We ran the RPA on formation and cohesion (on r²SCAN's orbitals) on rock-salt indium arsenide (remark: from fcc In and grey As) and found that its formation energy by the RPA is -0.10 eV per atom. Experiment gives InAs (F-43m) a formation enthalpy of -58.6 kJ/mol, or -0.304 eV/atom (298 K).

When Y5ZrN6 (C2/m) is calculated with the RPA on formation and cohesion (on r²SCAN's orbitals) (remark: from hcp Zr), the formation energy by the RPA is -1.92 eV per atom.

When Ni2Ga intermetallic (P63/mmc) is calculated with the RPA on formation and cohesion (on r²SCAN's orbitals), the formation energy by the RPA is -0.32 eV per atom and the cohesive energy by the RPA is 4.06 eV per atom.

We ran the RPA on formation and cohesion (on r²SCAN's orbitals) on C11b Ti2Pd (remark: from hcp Ti) and found that its formation energy by the RPA is -0.46 eV per atom.

We ran the RPA on formation and cohesion (on r²SCAN's orbitals) on the tantalum cobalt silicide Ta2Co3Si (P63/mmc) (remark: from ferromagnetic hcp Co) and found that its formation energy by the RPA is -0.44 eV per atom.

We ran the RPA on formation and cohesion (on r²SCAN's orbitals) on B20 cobalt monogermanide (P213) (remark: from ferromagnetic hcp Co) and found that its formation energy by the RPA is -0.13 eV per atom.

When SmCoGa4 intermetallic (Cmcm) is calculated with the RPA on formation and cohesion (on r²SCAN's orbitals) (remark: from ferromagnetic hcp Co), the formation energy by the RPA is -0.55 eV per atom.

We ran the RPA on formation and cohesion (on r²SCAN's orbitals) on ZrTi3N4 (Cmmm) (remark: from hcp Zr and hcp Ti) and found that its formation energy by the RPA is -1.75 eV per atom.